{"compound": "Si", "space_group": "Fd-3m", "system": "positive (interstitial-type) Frank partial with an V interstitial, Burgers vector 1/3⟨111⟩, line along ⟨110⟩, fault plane (111), core structure: 5/7 ring, with every atom fourfold, one defect per 15.4 Å of line", "method": "r2SCAN", "remark": "not checked against measurements", "charge transition level ε(+1/0) at the dislocation core, relative to the bulk VBM [eV]": 0.25, "bulk defect level (+2/+1) above Ev [eV]": 0.21, "bulk defect level (+1/0) above Ev [eV]": 0.57}
{"compound": "gas-phase ligand exchange between SiHCl(CH3)2 and AlH3 to form SiH2ClCH3 and AlH2(CH3)", "method": "ωB97X-D3(BJ)", "entropy of activation at 298 K and 1 bar (singlet pathway, from separated reactants) [J/(mol K)]": -159.7, "zero-point energy correction to the activation enthalpy from separated reactants (singlet pathway) [kJ/mol]": 14.5}
{"compound": "gaseous SH(OMe)", "system": "name: hydrido(methoxo)sulfur", "method": "binary-encounter-Bethe (BEB) theory on G0W0 levels//ωB97X-D3(BJ)", "remark": "not checked against measurements", "k_ion (Maxwellian electrons, kBT = 2 eV) [m³/s]": 2.3e-16, "k_ion (Maxwellian electrons, kBT = 3 eV) [m³/s]": 1.8e-15, "k_ion (Maxwellian electrons, kBT = 5 eV) [m³/s]": 1.2e-14, "k_ion (Maxwellian electrons, kBT = 10 eV) [m³/s]": 6e-14}
{"compound": "wurtzite AlN", "system": "complex of Hf at the Al position and Li at the Al position (HfAl–LiAl), charge +1, spin 1, about Cs symmetry, nucleus: N with 4 Al at 1.87 to 1.90 Å, 2.91 Å from the atom with the most spin, mean of 2 alike", "method": "PBEsol on HSE06 geometries", "isotropic ¹⁴N hfcc [MHz]": 1.00, "¹⁴N dipolar HFCC A_dip (A∥ = A_iso + 2A_dip) [MHz]": 1.67, "quadrupolar coupling constant CQ for nitrogen-14 [MHz]": 0.26, "local spin population from Voronoi analysis [electrons]": 0.063}
{"compound": "hydrogen interstitial (H_i) in amorphous In-Si oxide with In:Si = 5:1", "system": "N = 155 atoms, sample 6, EF − E_CBM = 0, with respect to ½H2", "method": "r2SCAN", "remark": "a learned potential made the glass; the activation energy is too high, to judge by measurements on In-Ga-Zn oxides", "ΔEf(min) + ΔEm(long-range) for charge state +1 [eV]": 0.02}
{"compound": "a-As2Se3", "system": "reaction As-As + HCl → As-Cl + H-As of one molecule with one As-As bond, bond with min. ETS among those tested", "method": "rev-vdW-DF2 on r²SCAN+rVV10 geometries", "remark": "barely checked against measurements; a learned potential made the glass; probably about 0.2 eV too low, to judge by coupled cluster on molecules; a higher saddle may lie on the way", "activation barrier ΔE‡ referenced to the molecule's most stable precursor state at the bond [eV]": 0.88}
{"compound": "reaction Ru(hfac)2(CO)2* → Ru(CF3C(O)CC(CF3)O)(hfac)(CO)2* + H* on Ru(0001) precovered with 0.6 hfac per nm²", "system": "1.59 nm² cell, hfac: hexafluoroacetylacetonate", "method": "RPBE//rev-vdW-DF2", "difference in gas-referenced transition-state energy between the covered and clean surfaces (covered − clean) [eV]": 0.41}
{"compound": "zinc blende Zn0.67Mg0.33O doped with Ti on 4.17% of cation sites, charge-compensated by cation vacancies on 4.17% of cation sites", "system": "zero pressure, one Zn28Mg16Ti2O48 SQS", "method": "r²SCAN+rVV10", "effective coordination number of O": 3.7, "average bond length lav of O [Å]": 1.952}
{"compound": "atomic fluorine adsorbed on suspended monolayer 2H-MoS2 subjected to 4% equibiaxial tension", "method": "r²SCAN+rVV10", "remark": "depends on the cell's size; not checked against measurements", "binding energy of the free neutral atom to the sheet (positive if bound) [eV]": 1.47}
{"compound": "Zr/Rh(111) (single adatom)", "method": "RPBE", "remark": "the same calculation in r2SCAN+rVV10 missed its lab check on barriers", "activation energy for adatom hopping along the easiest direction [eV]": 0.273}
{"compound": "AlP (F-43m) at 6.25% Si occupancy of the P site (1.5×10²¹ Si atoms per cm³)", "system": "periodic neutral impurities, r2SCAN lattice of the undoped host, spin-orbit coupling neglected", "method": "HSE06 on r²SCAN geometries", "remark": "not checked against measurements; its carriers are neither clearly free nor bound", "relative valence-band velocity after folding correction, at a hole filling of one per dopant": 1.01, "spectral weight remaining in the unfolded VB where the Fermi level would lie for one hole per dopant [%]": 53, "Si-projected weight of the valence band at the energy reached by one hole per dopant [%]": 19, "undoped-host share of the valence band on the replaced atom at the Fermi level for one hole per dopant [%]": 5.2}
{"compound": "amorphous multicomponent oxide with In, Ga and Zn cations in a mole ratio of 1:3:2", "system": "O atom (bonded to 1 In, 1 Ga and 2 Zn at 1.87 to 2.38 Å), quenched, defect-free, sample ID 6", "method": "HSE06 on r²SCAN geometries", "remark": "such values missed their lab check; a learned potential made the glass", "C_Q(¹⁷O) [MHz]": 4.42}
{"compound": "wurtzite GaN", "system": "Ru at the Ga position (RuGa), defect charge of +1", "method": "r²SCAN + T-matrix", "remark": "not checked against measurements; the defect's scattering is probably a little low; a charged defect's resonance can depend on the cell's size", "lowest phonon resonance frequency (sharp or broad resonance) in the scattering phase shifts [THz]": 3.3}
{"compound": "a-InGaO (In:Ga = 1:1)", "system": "O atom (bonded to 1 In and 2 Ga; 3.99 Å from the defect) at interstitial H (charge +1; as a hydroxyl; nearest metals In at 2.4 Å, Ga at 2.4 Å, Ga at 2.5 Å, In at 2.6 Å and In at 3.8 Å)", "method": "HSE06 on r²SCAN geometries", "remark": "such values missed their lab check; a learned potential made the glass", "C_Q(¹⁷O) [MHz]": 6.35}
{"compound": "amorphous multicomponent oxide with In, Ga and Zn cations in a mole ratio of 10:1:1", "system": "O atom (bonded to 3 In and 1 Zn; 3.30 Å from the defect) at interstitial H (charge +1; as a hydroxyl; nearest metals Zn at 2.5 Å, In at 2.8 Å, In at 2.9 Å, In at 3.0 Å and In at 3.0 Å)", "method": "LAK on r²SCAN geometries", "remark": "such values missed their lab check; a learned potential made the glass; the structure isn't a minimum in HSE06; includes a lasting rearrangement of the glass", "C_Q(¹⁷O) [MHz]": 1.81}
{"compound": "a-InZnO (In:Zn = 2:1)", "system": "In atom (bonded to 5 O; to 6 O without the defect; 2.05 Å from the defect) at an O vacancy (charge 0; the missing O was bonded to 3 In and 1 Zn; nearest metals In at 1.6 Å, Zn at 1.8 Å, In at 2.0 Å, In at 2.9 Å and In at 3.7 Å)", "method": "LAK on r²SCAN geometries", "remark": "such values missed their lab check, which had only other elements; a learned potential made the glass; includes a lasting rearrangement of the glass", "¹¹⁵In C_Q [MHz]": -120}
{"compound": "a-Al2O3/a-SiO2 interface with a nearby oxygen vacancy", "system": "1.2 Å deep in a-Al2O3, measured from interface 1", "method": "HISS", "remark": "one site in one model; shallow levels aren't counted; the defect moves or rebonds away from this site; includes a wider rearrangement of the stack; a lower structure may be missing", "thermodynamically stable charge state for EF at the a-Al2O3 CBM [e]": -2}
{"compound": "baddeleyite (ZrO2)", "system": "complex of Cl at the O position and Sc at the Zr position (ClO–ScZr), charge +1, spin 1/2, on the O site with 3 Zr at a mean 2.09 Å, about C1 symmetry, nucleus: Zr with 6 O at 2.03 to 2.28 Å and 1 Cl at 2.54 Å, 4.92 Å from the atom with the most spin", "method": "HSE06", "remark": "this charge is never the stable one; the isotropic part is numerically unsure by about 3 MHz; the isotropic part lacks core polarization", "A(⁹¹Zr) principal value (smallest in magnitude) [MHz]": -6.88, "intermediate-magnitude principal value of the ⁹¹Zr hyperfine tensor [MHz]": -7.24, "⁹¹Zr hyperfine interaction tensor eigenvalue of greatest magnitude [MHz]": -16.7}
{"compound": "pristine (110) facet of W", "system": "ordered monolayer of the carboxylic acid C7HF5O2 (R-COOH → RCOO* + ½ H2, R = pentafluorophenyl), 4.04 molecules/nm², 2 per cell", "method": "optB88-vdW on rev-vdW-DF2 geometries", "remark": "not checked against measurements", "energy change per molecule on reaction of the gas with the uncoated surface (negative if energy is released) [eV]": -2.92}
{"compound": "rutile (TiO2)", "system": "Tc at the Ti position (TcTi), charge +1, spin 1, about C2 symmetry, nucleus: Ti with 6 O at 1.93 to 1.99 Å, 3.58 Å from the atom with the most spin, mean of 2 alike", "method": "DD-PBE0 on HSE06 geometries", "remark": "hardly checked against measurements for such a metal", "⁴⁷Ti Fermi contact term a_iso [MHz]": -1.17, "dipolar hyperfine constant T for ⁴⁷Ti (A∥ = a_iso + 2T) [MHz]": -0.24}
{"compound": "amorphous multicomponent oxide with In, Ga and Zn cations in a mole ratio of 1:1:2", "system": "O atom (bonded to 1 In and 2 Zn; 3.53 Å from the defect) at an O vacancy (charge 0; the missing O was bonded to 2 In, 1 Ga and 1 Zn; nearest metals Ga at 1.6 Å, In at 1.9 Å, Zn at 2.3 Å, In at 2.7 Å and Ga at 3.0 Å)", "method": "r2SCAN", "remark": "such values missed their lab check; a learned potential made the glass; includes a lasting rearrangement of the glass", "C_Q(¹⁷O) [MHz]": 4.33, "ηQ": 0.34}
{"compound": "4H-SiC", "system": "complex of vanadium at the Si position and an interstitial F atom, 4H polytype, charge +2, on the Si site with 4 C at 1.88 to 1.89 Å, atom: C with 1 F at 1.46 Å and 3 Si at 1.87 Å, 1.5 Å from the defect", "method": "PBEsol ΔSCF on r²SCAN geometries", "remark": "such values missed their lab check", "ΔEB(C 1s) relative to the same site in the perfect lattice [eV]": 2.71, "C 1s core-level binding energy shift relative to the average over C sites in the perfect crystal [eV]": 2.74}
{"compound": "α-quartz GeO2", "system": "complex of Hf at the Ge position and an O vacancy (HfGe–VO), most stable configuration of each charge state", "method": "HSE06", "remark": "not checked against measurements", "hydrostatic strain-induced shift in formation energy for charge state q = +2 at ΔV/V = -1.5%, with EF at the valence band maximum [meV]": 20, "hydrostatic strain-induced shift in formation energy for charge state q = +2 at ΔV/V = +1.5%, with EF at the valence band maximum [meV]": -15, "change in defect formation energy at -2% biaxial strain in the (001) plane for charge state +2, with the Fermi level at the VBM [meV]": 3, "change in defect formation energy at +2% biaxial strain in the (001) plane for charge state +2, with the Fermi level at the VBM [meV]": 45, "formation energy at -1% strain under [100] uniaxial stress relative to the unstrained crystal, charge state +2, energetically most favourable orientation, Fermi level at the valence band maximum [meV]": -12, "formation energy at +1% strain under [100] uniaxial stress relative to the unstrained crystal, charge state +2, energetically most favourable orientation, Fermi level at the valence band maximum [meV]": 9}
{"compound": "second intermediate in the aqueous cleavage of the Si-Ge bond of Si(OH)F2-GeH3 (a cluster model of SiGe) by water", "system": "3 further explicit waters, in pure water, associative path; at this point: with the bond broken and a new group on the center", "method": "B3LYP-D4/C-PCM", "Si–Ge(leaving group) distance [Å]": 4.279}